DFT results

Formula & Symmetry & System & Functional & Remark & Surface energy [J/m²] \\
\hline
NiCo$_3$ & P6$_3$/mmc & (0001) slab & r2SCAN meta-GGA & - & 2.35 \\
Sn$_2$Lu$_2$O$_7$ & Fd-3m & (331) slab & r2SCAN meta-GGA & may be polar & 1.52 \\
orthorhombic NiYO$_3$ & - & (100) slab & r2SCAN meta-GGA & - & 1.59 \\
In$_5$S$_5$Cl & P2$_1$/m & (001) slab & r2SCAN meta-GGA & - & 0.30 \\
CdAg$_2$GeO$_4$ & I-4 & (101) slab & r2SCAN meta-GGA & - & 0.52 \\
InAu$_2$Mg$_7$ & I4/mmm & (114) slab & r²SCAN+rVV10 & - & 0.94 \\
SnZrTe & P4/nmm & (001) slab & r2SCAN meta-GGA & - & 0.36 \\
Ga$_2$SrO$_4$ & P6$_3$ & (0001) slab & r2SCAN meta-GGA & - & 1.05 \\
CuAl2-type NiTa$_2$ & - & (110) slab, nonmagnetic calculation & r2SCAN meta-GGA & - & 2.96 \\
Sc$_2$AsSe & R-3m & (10-14) slab & r2SCAN meta-GGA & - & 0.63 \\
VRaS$_3$ & Cmc2$_1$ & (010) slab & r2SCAN meta-GGA & - & 0.37 \\
Ti$_3$La$_4$O$_{12}$ & R-3 & (11-23) slab & r²SCAN+rVV10 & - & 1.46 \\
Sn$_3$Sr$_2$O$_8$ & C2/m & (100) slab & r2SCAN meta-GGA & - & 0.83 \\
Hg$_2$Ca & P6/mmm & (10-11) slab & r2SCAN meta-GGA & - & 0.62 \\
MgNiGe & Pnma & (112) surface, no spin & r2SCAN meta-GGA & - & 1.18 \\
SnHf$_3$O$_8$ & P2 & (10-1) slab & r2SCAN meta-GGA & - & 2.16 \\
HgY$_2$Te & Cmcm & (010) slab & r2SCAN meta-GGA & - & 0.35 \\
CaScO$_4$B & Pnma & (010) slab & r2SCAN meta-GGA & - & 0.93 \\
Ga$_4$SrO$_7$ & C2/c & (201) slab & r2SCAN meta-GGA & - & 1.20 \\
cubic perovskite NbBaO$_3$ & Pm-3m & (100) slab & r²SCAN+rVV10 & - & 1.48 \\
Cd4BeTe5 & I-4 & (132) surface & r²SCAN+rVV10 & - & 0.40 \\
SnHf$_3$C & Cmcm & (130) slab & r2SCAN meta-GGA & - & 1.70 \\
Cu$_{17}$Sc$_2$ & R-3m & (10-10) slab & r2SCAN meta-GGA & - & 1.58 \\
NbIBr$_2$Cl & C2/m & (11-1) slab & r²SCAN+rVV10 & perhaps lowered by a distortion & 0.19 \\